First-principles data

A sheet of Bi2Te3 was studied in HSE06+D4, where its electron affinity χ equals 4.4 eV.

Within r2SCAN+D3(BJ), a 2D sheet of InGa5Te6 (+1.2% in-plane biaxial strain) is found to have an electron affinity χ of 3.6 eV.

A sheet of Tl2AlGaSe2Te2 was studied in SCAN (remark: doubtful), where its electron affinity χ equals 4.8 eV.

A sheet of WS2 (+0.5% uniaxial strain in its plane, at right angles to a shortest lattice vector) was studied in r2SCAN, where its electron affinity χ equals 4.1 eV.

A 2D sheet of As4S3Se3 (-1% in-plane biaxial strain) was studied in HSE06@PBE (remark: doubtful), where its electron affinity χ equals 4.0 eV.

A 2D sheet of ScSbSeTe2 (+2.4% in-plane biaxial strain) was studied in optB88-vdW (remark: doubtful), where its electron affinity χ equals 5.0 eV.

A 2D sheet of MoSTe (-1.5% in-plane biaxial strain) was studied in HSE06@PBE (remark: doubtful), where its electron affinity χ equals 2.9 eV.

A 2D sheet of GeSb2Se4 was studied in r2SCAN (remark: doubtful), where its electron affinity χ equals 4.7 eV.

Within LDA, a 2D sheet of WSSe (remark: doubtful) is found to have an electron affinity χ of 3.5 eV.

A 2D sheet of MoSSe was studied in PBE (remark: doubtful), where its electron affinity χ equals 3.7 eV.

A 2D sheet of CrBr3 (+1% in-plane biaxial strain) was studied in optB86b-vdW, where its electron affinity χ equals 4.9 eV.

Within PBE, a sheet of As2Se3 (+0.8% uniaxial strain along a shortest lattice vector) is found to have an electron affinity χ of 3.3 eV.